Computed values

[r2SCAN] normal Hf–O bond near the HfO2/Si interface on the (001) face, 1.7 Å into the amorphous HfO2 from interface 1, the upper (001) face of Si against HfO2, total charge 0, reaction: Hf-O + NH3 → Hf-NH2 + H-O (remark: one path at one site in one model; the bonds that change differ from those named; not checked against measurements): ΔE_IS vs. neutral site + NH3(g) = 0.98 eV, E_TS − E(site⁰) − E(NH3, gas) = 2.48 eV, FS energy referenced to the separated reactants, neutral site and gas-phase NH3 = 2.01 eV
[HSE06] intact Si-O bond near the SiO2/Si interface on the (001) face, 0.7 Å into the amorphous SiO2 from interface 1, total charge 0, reaction: Si-O + NH3 → Si-NH2 + H-O (remark: one path at one site in one model; the bonds that change differ from those named; not checked against measurements): ΔE_IS vs. neutral site + NH3(g) = -0.30 eV, E_TS − E(site⁰) − E(NH3, gas) = 2.16 eV, FS energy referenced to the separated reactants, neutral site and gas-phase NH3 = 1.42 eV